Calculated properties

formula & space group & system & functional & minimum F-W distance [Å] & minimum F-C distance [Å] & d(F–nearest ideal W site) [Å] & fluorine hopping distance [Å] \\
\hline
W2C & P-31m & F migration by the interstitial mechanism, at the highest saddle for diffusion in three dimensions, F next to 4 W and 3 C & r2SCAN meta-GGA & 2.05 & 2.20 & 1.67 & 3.03 \\